vanadium in place of silicon close to where SiO₂ meets the polar surfaces of the 4H polytype of SiC, in 4H-SiC, 1.3 Å from C-face SiO₂/4H-SiC(0001̄) interface 2, site coordinated by 4 C; HSE06 (remark: one site in one model); transition level above valence band of amorphous SiO2 (0/-1): 4.54 eV; transition level below conduction band of amorphous SiO2 (0/-1): 2.93 eV
oxygen vacancy near the a-ZrO₂/a-SiO₂ interface, within a-SiO₂, 2.7 Å beyond interface 2, first shell of 2 Si; HSE06 (remark: one site in one model; a metastable level; not converged with the cell's size; this method missed its lab check); transition level above valence band of amorphous SiO2 (+1/0): 2.87 eV; transition level below conduction band of amorphous SiO2 (+1/0): 4.60 eV